{"compound": "an extra Pt atom in amorphous TiB2", "system": "relaxed from the largest voids, mean over sites", "method": "r²SCAN", "remark": "not checked against measurements; a learned potential made the glass; the glass settled further at some sites; an estimate, as the glass settled further at some sites", "solution energy with bulk platinum as the reference state [eV]": -0.58}
{"compound": "GeSe glass", "system": "one He atom, lowest-energy site in one cell, centered 2.75 Å from the nearest atom of the pristine glass, shortest contact He–Se 2.82 Å", "method": "rev-vdW-DF2 on r²SCAN+rVV10 geometries", "remark": "not checked against measurements; a learned potential made the glass", "E_sol (vs. free gas, < 0 if bound) [eV]": 0.23}
{"compound": "titanium aluminum carbide Ti₂AlC", "space_group": "P6₃/mmc, #194", "system": "bound Cl–vacancy pair, with the vacancy on the Al site,, 6 Ti and 6 Al around the Cl atom, energy to form the vacancy counted, Cl₂ gas as the Cl source, removed Al placed in a pure Al reservoir", "method": "PBEsol on rescaled r²SCAN geometries", "remark": "not checked against measurements", "E_sol (no ZPE) [eV]": 0.01, "heat of solution with the ZPE correction calculated in r2SCAN [eV]": 0.03}
{"compound": "an extra Pd atom in amorphous Ta4N", "system": "relaxed from the largest voids, mean over sites", "method": "RPBE on r²SCAN geometries", "remark": "not checked against measurements; a learned potential made the glass", "solution energy with bulk palladium as the reference state [eV]": -0.57}
{"compound": "Al₃Sc (scandium trialuminide)", "space_group": "Pm3̄m, #221", "system": "Sb substitutional on Al, Δμi ≤ 0 and vacancy E_f ≥ 0 as the only bounds on the rich limits, no limits from other compounds", "method": "optB86b-vdW on r²SCAN geometries", "remark": "not checked against measurements", "heat of solution of bulk antimony at the Al-rich limit [eV]": 0.86, "heat of solution of bulk antimony at the Sc-rich limit [eV]": 0.22}
{"compound": "RuTi", "space_group": "Pm-3m", "system": "C trapped at a vacancy of Ti, C next to 4 Ru and 1 Ti, including the vacancy's formation, C taken from diamond, removed Ti referred to the pure element", "method": "PBEsol on rescaled r²SCAN geometries", "remark": "not checked against measurements", "E_sol (no ZPE) [eV]": 4.64}
{"compound": "Si-rich a-SiN:H with 13 at.% H (Si₅₂N₅₆H₁₆ model)", "system": "one H2 molecule, most favorable site in one cell, center to nearest glass atom 2.48 Å before insertion, shortest contact after insertion 2.20 Å for H–H", "method": "PBE0-D3(BJ) on r²SCAN+rVV10 geometries", "remark": "not checked against measurements; the glass is a bond-switching model", "E_sol (vs. free gas, < 0 if bound) [eV]": -0.17}
{"compound": "MoP (molybdenum phosphide)", "space_group": "P6̄m2, #187", "system": "Pt substitutional on P, Δμi ≤ 0 and vacancy E_f ≥ 0 as the only bounds on the rich limits, no limits from other compounds", "method": "RPBE on r²SCAN geometries", "remark": "not checked against measurements", "heat of solution of bulk platinum at the Mo-rich limit [eV]": 1.57, "heat of solution of bulk platinum at the P-rich limit [eV]": 2.83}
{"compound": "Ni₂Al₃ intermetallic", "space_group": "P3̄m1, #164", "system": "Be substitutional on Ni, Δμi ≤ 0 and vacancy E_f ≥ 0 as the only bounds on the rich limits, no limits from other compounds", "method": "PBEsol on r²SCAN geometries", "remark": "not checked against measurements", "heat of solution of bulk beryllium at the Ni-rich limit [eV]": 1.39, "heat of solution of bulk beryllium at the Al-rich limit [eV]": -0.16}
{"compound": "MoN (molybdenum mononitride)", "space_group": "Pnma, #62", "system": "Sn substitutional on N", "method": "optB86b-vdW on r²SCAN geometries", "remark": "not checked against measurements; the perfect host can distort, which makes this less sure", "dissolution energy of Sn with bulk Sn and N₂ as reference states [eV]": 9.13}
{"compound": "Nb₂N (diniobium nitride)", "space_group": "P3̄1m, #162", "system": "Ti substitutional on Nb, Δμi ≤ 0 and vacancy E_f ≥ 0 as the only bounds on the rich limits, no limits from other compounds", "method": "optB86b-vdW on r²SCAN geometries", "remark": "not checked against measurements", "heat of solution of bulk titanium at the Nb-rich limit [eV]": -0.73, "heat of solution of bulk titanium at the N-rich limit [eV]": -2.30}
{"compound": "platinum interstitial in amorphous W₄N", "system": "optimized from starting points in the largest free-volume pockets, avg. over sites", "method": "r²SCAN", "remark": "not checked against measurements; a learned potential made the glass; the glass settled further at some sites", "solution energy with bulk platinum as the reference state [eV]": -0.72}
{"compound": "Ru₂Al₃ intermetallic", "space_group": "I4/mmm, #139", "system": "Mn substitutional on Ru, Δμi ≤ 0 and vacancy E_f ≥ 0 as the only bounds on the rich limits, no limits from other compounds", "method": "RPBE on r²SCAN geometries", "remark": "not checked against measurements", "heat of solution of bulk manganese at the Ru-rich limit [eV]": 0.96, "heat of solution of bulk manganese at the Al-rich limit [eV]": -0.72}
{"compound": "tantalum nitride Ta₅N₆", "space_group": "P6₃/mcm, #193", "system": "vanadium substitutional on Ta, energetically preferred site among the inequivalent ones", "method": "RPBE on r²SCAN geometries", "remark": "not checked against measurements", "heat of solution of vanadium (references: bulk V and bulk Ta) [eV]": -0.43}
{"compound": "MoSi₂ (molybdenum disilicide)", "space_group": "I4/mmm, #139", "system": "bound O–vacancy pair, with the vacancy on the Si site,, O with 2 Si and 1 Mo neighbors, including Si vacancy formation, chemical potentials from gaseous O₂ for O and the pure element for Si", "method": "r²SCAN+rVV10 on rescaled r²SCAN geometries", "remark": "not checked against measurements; vacancy energies converge slowly with the cell's size in this crystal", "E_sol (no ZPE) [eV]": 1.46, "heat of solution with the ZPE correction calculated in r2SCAN [eV]": 1.48}
{"compound": "Nb4N3", "space_group": "I4/mmm", "system": "O trapped at a vacancy of N, the lowest of the inequivalent N sites, O next to 6 Nb, including the vacancy's formation, O taken from O2 gas, removed N referred to the pure element", "method": "r²SCAN+rVV10 on rescaled r²SCAN geometries", "remark": "not checked against measurements", "E_sol (no ZPE) [eV]": -1.29, "heat of solution with the ZPE correction calculated in r2SCAN [eV]": -1.27}
{"compound": "NbC (niobium(IV) carbide)", "space_group": "Fm3̄m, #225", "system": "bound F–vacancy pair, with the vacancy on the Nb site,, F in V_Nb (5 Nb, 7 C nearby), displaced host C, solution energy with vacancy formation, μ_F from F₂(g), μ_Nb = elemental Nb", "method": "PBEsol on rescaled r²SCAN geometries", "remark": "not checked against measurements; the defect's cell may have distorted, which slightly raises its energy", "E_sol (no ZPE) [eV]": 2.81, "heat of solution with the ZPE correction calculated in r2SCAN [eV]": 2.83}
{"compound": "TaN (tantalum mononitride)", "space_group": "P6̄m2, #187", "system": "Re substitutional on Ta", "method": "r²SCAN", "remark": "not checked against measurements", "heat of solution of rhenium (references: bulk Re and bulk Ta) [eV]": 3.46}
{"compound": "NbAl3", "space_group": "I4/mmm", "system": "Re on Nb's site", "method": "optB86b-vdW on r²SCAN geometries", "remark": "not checked against measurements", "heat of solution of rhenium (references: bulk Re and bulk Nb) [eV]": 1.23}
{"compound": "ZrSi₂ (zirconium disilicide)", "space_group": "Cmcm, #63", "system": "bound C–vacancy pair, with the vacancy on the Si site,, the lowest of the inequivalent Si sites, C next to 2 Si, including the vacancy's formation, C taken from diamond, removed Si referred to the pure element", "method": "r²SCAN+rVV10 on rescaled r²SCAN geometries", "remark": "not checked against measurements", "E_sol (no ZPE) [eV]": 2.01}
{"compound": "Ni₂Si (dinickel silicide)", "space_group": "Pnma, #62", "system": "Ga substitutional on Ni, lowest-energy inequivalent site, rich limits bounded by the elemental phases or spontaneous vacancy formation, competing compounds not considered", "method": "PBEsol on r²SCAN geometries", "remark": "not checked against measurements", "heat of solution of bulk gallium at the Ni-rich limit [eV]": 1.57, "heat of solution of bulk gallium at the Si-rich limit [eV]": 0.64}
{"compound": "AuAl₂ (purple gold)", "space_group": "Fm3̄m, #225", "system": "Rh substitutional on Au", "method": "RPBE on r²SCAN geometries", "remark": "not checked against measurements", "heat of solution of rhodium (references: bulk Rh and bulk Au) [eV]": -1.03}
{"compound": "zinc interstitial in amorphous Si₂N₂O", "system": "net charge +1, Fermi energy at midgap, cell average over ground-state sites", "method": "r²SCAN", "remark": "not checked against measurements; a learned potential made the glass; the guest binds to a flaw of the glass in some cells", "solution energy with bulk zinc as the reference state [eV]": 2.02, "incorporation energy relative to an isolated Zn atom [eV]": 0.54}
{"compound": "WSi₂ (tungsten disilicide)", "space_group": "I4/mmm, #139", "system": "Ca substitutional on Si, Δμi ≤ 0 and vacancy E_f ≥ 0 as the only bounds on the rich limits, no limits from other compounds", "method": "RPBE on r²SCAN geometries", "remark": "not checked against measurements; may not be converged with the cell's size", "heat of solution of bulk calcium at the W-rich limit [eV]": 3.32, "heat of solution of bulk calcium at the Si-rich limit [eV]": 3.77}